Calculated properties

Calculations on MoI/Mo(321) with rev-vdW-DF2 (remark: some starts fell apart, so it may be short-lived) yield a shortest adsorbate-surface Mo-Mo bond length of 2.40 angstrom, a d(I_ads–Mo_surf), shortest of 2.87 angstrom and a Mo–I bond length in the adsorbate of 2.90 angstrom.
With rev-vdW-DF2, we obtain for Mo(CH3C(CH2)(CH3)N)((CH3)3CN) adsorbed on Mo/N-terminated β-Mo2N(001) (remark: the program warned about an electronic state) a shortest adsorbate-surface Mo-Mo bond length of 2.65 angstrom, a d(C_ads–Mo_surf), shortest of 2.23 angstrom, a d(N_ads–Mo_surf), shortest of 2.05 angstrom, a longest C-C bond length in the adsorbate of 1.56 angstrom, a Mo–N bond length in the adsorbate of 1.93 angstrom and a C–N bond length in the adsorbate of 1.46 angstrom.